According to r2SCAN on HSE06 geometries, B at the Si position paired with Mg at the Si position in 4H-CSi (kk configuration on the Si sublattice in 4H, 0 charge state, total spin 3/2, near-C1 symmetry) (remark: such values missed their lab check; the ground state is unsure; not corrected for spin contamination; values under 150 MHz may be the supercell's) has a zero-field splitting D (spin-spin part only) of -356 MHz and a size of the zero-field splitting E (spin-spin part only) of 89 MHz.